Computed values

At the GGA-PBEsol level, Zn₃MgCa₃ (Imm2) shows a DOS near E_F (about ±0.2 eV) of 0.719 states/eV per atom.
At the WC level, Ni₂Mo (P6/mmm) shows a DOS near E_F (about ±0.2 eV) of 0.903 states/eV per atom and a Fermi velocity averaged over the Fermi surface of 3.878 10⁵ m/s.